DFT-LDA run on B5P3As2 in Imm2 finished: E_f = -0.29 eV atom⁻¹
PBE+D3(BJ) run on VOClBr in Imm2, free-standing 2D crystal, 1 monolayer finished: E_f = -1.53 eV atom⁻¹
GGA-PBE run on ordered Mg0.6Zn0.4O in C2/m (remark: doubtful: it includes the strain energy of another functional's geometry) finished: E_f = -2.06 eV atom⁻¹
PET-OMat-S (machine-learned potential) run on TaW2Si6 in C2/m finished: E_f = -0.35 eV atom⁻¹
PET-OMat-S+D3(BJ) (machine-learned potential) run on WSeTe in Pm finished: E_f = -0.30 eV atom⁻¹
MACE-MPA-0 (machine-learned potential) run on FePtNi2 in Imma finished: E_f = -0.14 eV atom⁻¹
MACE-MPA-0 (machine-learned potential) run on CdZn2O3 in P3m1 finished: E_f = -1.39 eV atom⁻¹
PET-OMat-S (machine-learned potential) run on 2H-vanadium(IV) sulfide (remark: doubtful: it includes the strain energy of another functional's geometry) finished: E_f = -0.86 eV atom⁻¹
MACE-MPA-0 (machine-learned potential) run on Sr4Nb2TiPbO12 in P4/mmm finished: E_f = -2.74 eV atom⁻¹
WC run on In2BiGaO6 in R3 finished: E_f = -1.55 eV atom⁻¹
DFT-LDA run on rock-salt niobium(IV) carbide in Fm-3m (remark: doubtful: it includes the strain energy of another functional's geometry) finished: E_f = -0.64 eV atom⁻¹ [experiment: formation enthalpy -33.4 kcal/mol, or -0.724 eV/atom (298 K)]
vdW-DF-cx run on CuGaBr4 in C2/m finished: E_f = -0.88 eV atom⁻¹
PET-OMAD-S (machine-learned potential) run on ordered Sb2S1.5Te1.5 in C2/m finished: E_f = -0.16 eV atom⁻¹
GGA-PBE run on Li2AgF5 in Cmcm finished: E_f = -1.98 eV atom⁻¹
rev-vdW-DF2 run on AlVC2 in P3m1 (remark: doubtful: it includes the strain energy of another functional's geometry) finished: E_f = 0.08 eV atom⁻¹
PBE+D3(BJ) run on LiAuI4 in P21/c finished: E_f = -0.73 eV atom⁻¹
PET-OMat-S (machine-learned potential) run on WGeSi in Cm finished: E_f = -0.10 eV atom⁻¹
PET-OMat-S (machine-learned potential) run on SnBiSbTe4 in R3m (remark: doubtful: it includes the strain energy of another functional's geometry) finished: E_f = -0.21 eV atom⁻¹
r²SCAN+D3(BJ) run on CdGeI6 in P312, free-standing 2D crystal, 1 monolayer (remark: doubtful: it includes the strain energy of another functional's geometry) finished: E_f = -0.53 eV atom⁻¹
PET-OMat-S (machine-learned potential) run on AlB4N5 in R3m finished: E_f = -1.06 eV atom⁻¹
r²SCAN run on Ni2O3 (dinickel trioxide) in R-3c (remark: doubtful: it includes the strain energy of another functional's geometry) finished: E_f = -1.06 eV atom⁻¹ [experiment: Ni2O3 (phase not stated): formation enthalpy -489.5 kJ/mol, or -1.015 eV/atom]
PW91 run on LaY2AlO6 in R3 (remark: doubtful: it includes the strain energy of another functional's geometry) finished: E_f = -3.35 eV atom⁻¹
r²SCAN+rVV10 run on GdFeO3-type YTiO3 (remark: doubtful: it includes the strain energy of another functional's geometry) finished: E_f = -3.60 eV atom⁻¹
GGA-PBEsol run on L12 TiCo3 in Pm-3m finished: E_f = -0.26 eV atom⁻¹
GGA-PBEsol run on ZrW3O8 in P1 finished: E_f = -2.13 eV atom⁻¹
MACE-MPA-0 (machine-learned potential) run on TiZrPTe2 in R3m, free-standing 2D crystal, 1 monolayer (remark: doubtful: it includes the strain energy of another functional's geometry) finished: E_f = -1.04 eV atom⁻¹
MACE-MPA-0 (machine-learned potential) run on Na2SnO3 in C2/c finished: E_f = -1.87 eV atom⁻¹ [experiment: Na2SnO3 (phase not stated): formation enthalpy -276 kcal/mol (298 K)]
GGA-PBE run on HfScGaAl in Imma finished: E_f = -0.40 eV atom⁻¹
GGA-PBE run on ZnSiO3 (zinc metasilicate) in C2/m finished: E_f = -2.06 eV atom⁻¹ [experiment: ZnSiO3 (phase not stated): formation enthalpy -1232 kJ/mol, or -2.554 eV/atom (298 K)]
GGA-PBEsol run on ordered In0.5Ga0.5Te, free-standing 2D crystal finished: E_f = -0.28 eV atom⁻¹
r²SCAN run on beta-BiI in C2/m (remark: doubtful: it includes the strain energy of another functional's geometry) finished: E_f = -0.46 eV atom⁻¹ [experiment: formation enthalpy -13.33 kcal/mol (298 K)]
r²SCAN run on Ti3Co3GeSi2 in P-62m finished: E_f = -0.67 eV atom⁻¹